Computed values

| Compound | Case | Theory | Remark | Result |
|---|---|---|---|---|
| freestanding (010)-oriented ZrO2 thin film 4 cation layers thick, cut from the ferroelectric orthorhombic Pca2_1 phase | polar c axis, coverage of 2 H2O per 27 Å² on each face | HSE06 on r2SCAN+rVV10 geometries | not checked against measurements; it may have no barrier to the lower form; sensitive to the arrangement of H; only metastable; the k-mesh can miss a band edge | ionization energy averaged over both surfaces 8.14 eV; EA (average of both surfaces) 2.39 eV; calculated E_gap (counting any surface states) 5.8 eV |
| freestanding (101)-oriented Hf0.5Zr0.5O2 thin film 8 cation layers thick, cut from the ferroelectric orthorhombic Pca2_1 phase | polar axis c, Hf and Zr in alternate planes, with 1 × (O²⁻ added on the positive face and O²⁻ taken off on the negative face) per 37 Å² cell | r2SCAN+rVV10 | not checked against measurements; it may have no barrier to the lower form; only metastable; the k-mesh can miss a band edge | ionisation energy of the positively polarised face 6.75 eV; ionization potential (IP) of the negative polar face 4.31 eV; electron affinity χ of the positively poled surface 3.94 eV; electron affinity of the negative polar surface 1.50 eV; calculated E_gap (counting any surface states) 2.8 eV |
| slab model of the monoclinic HfO2 (-101) surface (P21/c, free-standing, 8 cation layers) | 1 HF adsorbed on each surface per 35 Å² cell | HSE06 on r2SCAN+rVV10 geometries | this method missed its lab check; sensitive to the arrangement of H; the k-mesh can miss a band edge | IE from the bulk valence band edge (two-face mean) 8.46 eV |